We ran PBEsol+U on Tc incorporated on the Mn sublattice (TcMn) in a sheet of Mn2NiO8 (1 out of 6) and found that its calculated largest eigenvalue gap in the neighborhood of the Fermi level is 1.543 eV and its calculated energy separation between the highest filled and lowest empty states is 1.543 eV.
We ran DFT (r2SCAN) on As substituting for C in Al2CS (P-4m2) (1 in 8) and found that its cell parameter a is 3.500 Å, its unit-cell edge length c is 5.165 Å, its ⟨d_NN⟩ (dopant site, 4-fold coordination) is 2.377 Å and its lattice volume change on a per-atom basis is 4.299 %.
When Nb incorporated on the Mo sublattice (Nb_Mo) (8-fold site) in V4Mo3Co (P4/mmm) (1 out of 12) is calculated with DFT (r2SCAN), the energy of substitution is 0.36 eV.
When the neutral Mn vacancy (VMn) in Ti2MnFeRh2Al2 (P-4m2) (calculated in a cell of 32 atoms) is calculated with DFT (PBEsol), the average nearest-neighbor outward relaxation at the defect site is -0.038 Å and the maximum displacement of a host atom from its unrelaxed position is 0.053 Å.